DFT results

crystal & system & method & remark & surface segregation energy relative to the eighth atomic layer (negative when favoured) [eV] & ΔE$_{seg}$ from layer 8 to layer 2 (negative values favour segregation) [eV] & energy change on moving the substituent from the eighth atomic layer to the third (negative if favourable) [eV] & energy change on moving the substituent from the eighth atomic layer to the fourth (negative if favourable) [eV] & segregation energy from the eighth atomic layer to the top atomic layer, with that site's H gone to the gas as ½ H$_2$ (negative if favourable) [eV] \\
\hline
H-covered Ge(111) & neutral N atom on Ge's site, 1.25 nm² cell & HSE06-D3(BJ)//r²SCAN+rVV10 & r2SCAN+rVV10 missed its lab check & -1.50 & -0.69 & -0.32 & -0.06 & -0.97 \\